formula	functional	remark	d(Nb–Cl) at the transition state for the bond being cleaved [Å]	magnitude of the imaginary vibrational wavenumber at the saddle point, slab kept rigid [cm⁻¹]	net adsorbate charge at the transition state from Bader analysis [e]	change in forward activation energy on including zero-point energy [eV]
elementary step NbCl3* + * → NbCl2* + Cl* on NbSi2(10-12) with Si termination	rev-vdW-DF2	the surface itself rearranges	3.23	114	-0.48	-0.02